Within r2SCAN+U+rVV10 shifted to the HSE06 gap, Fr2VCl5 (P4/mmm) is found to have a refractive index at long wavelengths of 1.71, an electronic permittivity of 2.94, a refractive index at 589 nm of 1.75, a birefringence at long wavelengths of 0.050, a birefringence at 589 nm of 0.063 and a Abbe number of 28.
Within r2SCAN, IrPt3Si4 (Pm, monoclinic) is found to have a reflectance (450 nm) of 45 %, a reflectance (550 nm) of 43 %, a reflectance (633 nm) of 42 % and a reflectance (650 nm) of 41 %.
Sc2ZrRu3Si3 (Amm2, orthorhombic) was studied in r2SCAN, where its elastic constant (C11) equals 226 GPa, its elastic constant (C12) equals 123 GPa, its elastic constant (C13) equals 138 GPa, its elastic constant (C22) equals 336 GPa, its elastic constant (C23) equals 104 GPa and its elastic constant (C33) equals 327 GPa.
Ba2La2CoTe2O12 (R-3, rhombohedral) was studied in r2SCAN+U, where its energy above hull equals 0.0 meV/atom, its density equals 6.71 g/cm³ and its formation energy with spin-orbit coupling equals -2.513 eV/atom.
Within r2SCAN, TaNbMo14 (Cmmm) is found to have a nearest neighbours (Mo–Mo) of 2.71 Å, a nearest neighbours (Nb–Mo) of 2.74 Å and a nearest neighbours (Ta–Mo) of 2.74 Å.
Ca2Ni3Sn (R-3m, rhombohedral) was studied in r2SCAN, where its wavelength (dip in reflectance) equals 440 nm and its reflectance (dip in reflectance) equals 37 %.
Na2CaPaS4 (P2/m, monoclinic) was studied in r2SCAN shifted to the HSE06 gap, where its refractive index at long wavelengths equals 2.12, its electronic permittivity equals 4.48, its refractive index at 589 nm equals 2.23, its birefringence at long wavelengths equals 0.122, its birefringence at 589 nm equals 0.184 and its onset of direct absorption at 1 per μm equals 2.33 eV.
FrAg3S2 (P-3m1) was studied in r2SCAN+rVV10, where its mean Bader basin volume (Fr) equals 42.3 Å³, its mean Bader basin volume (Ag) equals 26.3 Å³ and its mean Bader basin volume (S) equals 29.2 Å³.
KEuP4O12 (P2_1, monoclinic) was studied in r2SCAN, where its electron mass (along b) equals 28 m_e.
CaYAuTe3 (P2_1/m, monoclinic) was studied in r2SCAN+rVV10, where its mean Bader charge (Ca) equals 1.48 e, its mean Bader charge (Y) equals 1.85 e, its mean Bader charge (Au) equals -0.39 e and its mean Bader charge (Te) equals -0.98 e.
Within r2SCAN, Sr2MgPd4Ga3 (P-4m2, tetragonal) is found to have a states at the Fermi level per eV per atom of its element (Sr 4d) of 0.44, a states at the Fermi level per eV per atom of its element (Pd 4d) of 0.25, a states at the Fermi level per eV per atom of its element (Ga 4s) of 0.082 and a states at the Fermi level per eV per atom of its element (Ga 4p) of 0.68.
Bi4MnS7 (C2/m, monoclinic) was studied in HSE06, where its hole mass in the heaviest direction equals 1.6 m_e, its hole density of states mass equals 1.5 m_e and its effective density of valence states at 300 K equals 4.7e+19 per cm³.
Ca3Pt8Ga (R3m, rhombohedral) was studied in r2SCAN, where its states at the Fermi level equals 0.43 per eV per atom.
Within r2SCAN+U, UNb2O6 (C2/m) is found to have an electron mass (along c) of 3.1 m_e, an electron mass (normal to the bc plane) of 10 m_e and an electron mass (along b) of 13 m_e.
Ni5Ir4Si4 (I4/m) was studied in r2SCAN, where its reflectance (450 nm) equals 51 %, its reflectance (550 nm) equals 55 %, its reflectance (633 nm) equals 59 % and its reflectance (650 nm) equals 59 %.
Within r2SCAN, Sc8Ge3SbTe4 (R-3m) is found to have an electrons per atom (filled shells, Te 5p) of 4.7 and a band centre from the Fermi level (filled shells, Te 5p) of -3.80 eV.
Within r2SCAN, Y2PdPt3Al4 (P-4m2, tetragonal) is found to have a nearest neighbours (Pt–Al) of 2.44 Å, a nearest neighbours (Pd–Al) of 2.49 Å and a nearest neighbours (Y–Pt) of 3.19 Å.
Within r2SCAN, YTiGe (P4/nmm, tetragonal) is found to have a plasma frequency of 2.81 eV, a rms Fermi velocity of 4.18 ×10⁵ m/s, a resistivity times mean free path of 26.9 ×10⁻¹⁶ Ω m², a lowest plasma frequency of 1.73 eV, a highest plasma frequency of 3.22 eV and a resistivity times mean free path along best axis of 20.8 ×10⁻¹⁶ Ω m².
C12H16O2 (P-1, triclinic) was studied in r2SCAN+rVV10 shifted to the HSE06 gap, where its refractive index at 589 nm (at 5° from a) equals 1.60, its refractive index at 589 nm (at 22° from c) equals 1.65 and its refractive index at 589 nm (at 39° from b) equals 1.71.
(C4H4N2)(C6H2O2F4) (P-1, triclinic) was studied in r2SCAN+rVV10, where its energy above hull equals 352 meV/atom, its cohesive energy equals 5.05 eV/atom and its density equals 1.82 g/cm³.
Within r2SCAN+rVV10, C9H5BrO2 (P21) is found to have an energy above hull of 294 meV/atom, a cohesive energy of 5.34 eV/atom and a density of 2.05 g/cm³.
FrPH2 (Pmmn) was studied in r2SCAN+rVV10, where its electron mass (along b) equals 0.30 m_e, its electron mass (along c) equals 0.41 m_e and its electron mass (along a) equals 0.44 m_e.
Within r2SCAN+U, Co3O2(BO3) (Pbam) is found to have a gap slope with pressure of -0.6 meV/GPa, a theoretical gap slope with log volume of 0.11 eV, a theoretical least direct gap slope with log volume of 0.11 eV, a log moment slope with log volume of 0.50 and a hydrostatic bulk modulus of 187 GPa.
SrRh3P3 (C2/m) was studied in r2SCAN, where its nearest neighbours (Rh–P) equals 2.22 Å and its nearest neighbours (Sr–P) equals 3.21 Å.
Yb2Ga (Pnma, orthorhombic) was studied in r2SCAN, where its absorption of a small sphere in water (400 to 700 nm) equals 19 μm²/μm³ and its absorption of a small sphere in water (700 to 1350 nm) equals 5.8 μm²/μm³.
Ta6RhSn (Pm-3, cubic) was studied in r2SCAN, where its unscreened plasma energy of free electrons equals 3.15 eV, its lowest plasmon equals 20.31 eV, its plasmonic quality −ε1/ε2 at 633 nm equals 0.27, its sunlight absorbed by an opaque piece equals 36 %, its daylight through a 10 nm film equals 15 % and its mean interband ε2 from 800 to 2500 nm equals 47.
Within r2SCAN, V3SiC2 (P63/mmc) is found to have a mean Bader charge (V) of 1.36 e, a mean Bader charge (Si) of -0.76 e and a mean Bader charge (C) of -1.66 e.
Within r2SCAN, La3Co2Ni7 (R-3m, rhombohedral) is found to have a states at the Fermi level per eV per atom of its element (La 5d) of 0.42, a states at the Fermi level per eV per atom of its element (La 4f) of 0.071, a states at the Fermi level per eV per atom of its element (Co 3d) of 1.67 and a states at the Fermi level per eV per atom of its element (Ni 3d) of 0.59.
Within r2SCAN, BaCu2Ga (R-3m, rhombohedral) is found to have a plasma frequency of 5.19 eV, a rms Fermi velocity of 7.16 ×10⁵ m/s, a resistivity times mean free path of 14.5 ×10⁻¹⁶ Ω m², a lowest plasma frequency of 2.21 eV, a highest plasma frequency of 6.17 eV and a resistivity times mean free path along best axis of 10.7 ×10⁻¹⁶ Ω m².
Li2PaZrS4 (P2/m, monoclinic) was studied in r2SCAN, where its energy of formation equals -1.7 eV/atom.
Within r2SCAN+rVV10, C12H14CuN4O4 (P21) is found to have an elastic constant (C11) of 32.4 GPa, an elastic constant (C12) of 10.9 GPa, an elastic constant (C13) of 22.4 GPa, an elastic constant (C22) of 15.2 GPa, an elastic constant (C23) of 16.1 GPa and an elastic constant (C33) of 31.9 GPa.
Within r2SCAN, TaVMo14 (Cmmm, orthorhombic) is found to have a colour CIELAB (L*) of 81, a colour CIELAB (a*) of 0.00, a colour CIELAB (b*) of 0.00 and a colour CIELAB (C*) of 0.00.